DFT results

We ran r2SCAN meta-GGA on AlGaTi2 in Cmmm, orthorhombic (-0.75% equibiaxial strain in (100)) and found that its density of states within about 0.2 eV of the Fermi level is 0.724 states/eV per atom and its mean Fermi velocity is 3.636 10⁵ m/s.
We ran rev-vdW-DF2 on N5Nb4Ta in Cm, monoclinic (-3% equibiaxial strain in (001)) and found that its density of states within about 0.2 eV of the Fermi level is 0.107 states/eV per atom.
We ran r2SCAN+rVV10 on WSi3C4 in P3m1 and found that its density of states within about 0.2 eV of the Fermi level is 0.220 states/eV per atom.
When Ag3Cu3Sn2 in Pm, monoclinic is calculated with DFT (PBE), the density of states within about 0.2 eV of the Fermi level is 0.234 states/eV per atom.